Simulation summary

amorphous InGaZnO4, O atom (bonded to 2 In and 1 Ga; 3.06 Å from the defect) at an O vacancy with one H 3.5 Å away (charge -1; as H on metal; the missing O was bonded to 3 In and 1 Ga; the metals nearest to the vacant site are In at 1.6 Å, In at 1.8 Å, In at 2.2 Å, Zn at 3.5 Å and Ga at 3.6 Å); HSE06 on r2SCAN geometries (remark: such values missed their lab check; a learned potential made the glass; metals trap two of the electrons, and in HSE06 such forms are almost never as stable as charge +1); C_Q(¹⁷O): 4.71 MHz
WC (space group P-6m2, no. 187), argon at an interstitial site, Ar occupying the site of a dislodged C atom, at 1 bar Ar partial pressure, if no compound precipitates; r2SCAN+rVV10 on rescaled r2SCAN geometries (remark: not checked against measurements; the small cell strains the interstitial, raising its energy); log10 of the argon solubility (atoms per host atom) at 100 °C: -229.2; log10 of the argon solubility (atoms per host atom) at 400 °C: -130.0; log10 of the argon solubility (atoms per host atom) at 800 °C: -84.0
MoS2, lattice S atom given an initial recoil energy, 2H polytype, 3-fold Mo-coordinated, 150-atom supercell at 0 K, r2SCAN+rVV10 lattice constants, recoil along [-1 0.04 0.96 0.42], 4° from the nearest bond direction, impact parameter 0.2 Å to the Mo atom 2.4 Å ahead, single trajectory at a 24.8 eV recoil; HSE06 on r2SCAN geometries (remark: not checked against measurements); trajectory's peak potential energy above that of the defect-free crystal: 19.84 eV
Mo(110), with half a layer of O in threefold hollows (2×1), Cl atom (bonded to Ta; Cl-Ta 2.26 Å; one of 2 alike) of intact adsorbed TaCl5, coverage 0.89 per nm²; r2SCAN ΔSCF on r2SCAN+rVV10 geometries (remark: not checked against measurements; at best metastable, as a reacted form is lower); ΔEB(Cl 2p3/2) + Φ(adsorbate-free surface), relative to the average over 5 Cl bonded to Ta in gaseous TaCl5: -1.96 eV; initial-state part of the Cl 2p3/2 shift (relative to Cl bonded to Ta in gaseous TaCl5, a mean over 5 such atoms, after adding the adsorbate-free surface's work function): 0.36 eV; final-state (screening) part of the Cl 2p3/2 shift (relative to Cl bonded to Ta in gaseous TaCl5, a mean over 5 such atoms, after adding the adsorbate-free surface's work function): -2.32 eV
(0001)-oriented SiC (4H polytype) with one OH bonded to each uppermost silicon atom, band of the torsion of OH bonded to Si (mixed with the bend of OH bonded to Hf and Si; one mode per cell) at the reacting site after the step O-H* + HfCl4 → O-HfCl3* + HCl, A_cell = 1.0 nm²; rev-vdW-DF2 (remark: not checked against measurements; an idealized termination; the product may have lower forms); infrared intensity per cell for polarization perpendicular to the surface: 0.1 km/mol
zircon-type HfSiO4, vanadium dopant on a hafnium site, energetically preferred configuration in each charge state; HSE06 hybrid DFT (remark: the supercell may bias an open shell's anisotropy; not checked against measurements); CTL (-1/-2) referenced to the valence band edge, cell volume changed hydrostatically by -1.5%: 5.323 eV; CTL (-1/-2) referenced to the valence band edge, cell volume changed hydrostatically by +1.5%: 4.990 eV; CTL (-1/-2) referenced to the valence band edge, -2% in-plane biaxial strain on (001): 5.390 eV; CTL (-1/-2) referenced to the valence band edge, +2% in-plane biaxial strain on (001): 4.929 eV; defect level E(-1/-2) − Ev in the most stable orientation, uniaxially stressed along [100] to -1% strain: 5.226 eV; defect level E(-1/-2) − Ev in the most stable orientation, uniaxially stressed along [100] to +1% strain: 5.119 eV
cubic GaAs, iron at an interstitial site, charge +2, spin 2, about C3v symmetry, nucleus: Ga with 4 As at 2.43 to 2.55 Å, 5.02 Å from the atom with the most spin, mean of 3 alike; r2SCAN on HSE06 geometries (remark: the isotropic part lacks core polarization; in a test radical the isotropic part was over 25% off the all-electron value); isotropic hf interaction constant a of ⁶⁹Ga: 1.83 MHz; ⁶⁹Ga anisotropic hyperfine parameter b (A∥ = a + 2b): 2.20 MHz
N_O near the a-Al2O3/a-InGaZnO4 interface, distance to interface 2 = 0.4 Å, in a-Al2O3, nearest neighbors 2 × Al, 2 × In; HSE06 hybrid DFT (remark: one site in one model; includes a wider rearrangement of the stack; an unsure charge correction; this method missed its lab check); (+5/+4) charge transition level above the VBM of amorphous InGaZnO4: 1.21 eV; conduction band minimum of amorphous InGaZnO4 minus the (+5/+4) charge transition level: 1.41 eV; (+5/+4) charge transition level above the VBM of amorphous Al2O3: 1.07 eV; conduction band minimum of amorphous Al2O3 minus the (+5/+4) charge transition level: 4.37 eV; (+4/+2) charge transition level above the VBM of amorphous InGaZnO4: 1.88 eV; conduction band minimum of amorphous InGaZnO4 minus the (+4/+2) charge transition level: 0.74 eV